| Compound | Symmetry | Method | Result |
|---|---|---|---|
| Fr₄Mn₃F₁₀ | I4/mmm, #139 | r2SCAN+U | NN Mn–F separation 2.08 angstrom; NN Fr–F separation 3.10 angstrom |
| Fr₂MnCl₆ | Fm-3m, #225 | r2SCAN+U+rVV10 | NN Mn–Cl separation 2.30 angstrom; NN Fr–Cl separation 3.64 angstrom |
| AgPdO₂ | Pmmm, #47 | r2SCAN meta-GGA | NN Pd–O separation 2.01 angstrom; NN Ag–O separation 2.17 angstrom |
| C4H14Br2N2NiO6 | P21/c | r2SCAN+U+rVV10 | NN H–O separation 0.97 angstrom; NN N–H separation 1.03 angstrom; NN H–C separation 1.09 angstrom; NN C–O separation 1.25 angstrom; NN Ni–O separation 2.05 angstrom; NN H–Br separation 2.33 angstrom |
| silver indium sulfide | R3m, #160 | r2SCAN meta-GGA | NN Ag–S separation 2.42 angstrom; NN In–S separation 2.58 angstrom |
| V₄Co₂N | Fd-3m, #227 | r2SCAN meta-GGA | NN V–N separation 2.01 angstrom; NN V–Co separation 2.33 angstrom |
| BaNi2F8 | C2 | r2SCAN+U | NN Ni–F separation 1.77 angstrom; NN Ba–F separation 2.69 angstrom |
| VAtO5 | Cc | r2SCAN+rVV10 | NN V–O separation 1.59 angstrom; NN At–O separation 1.86 angstrom |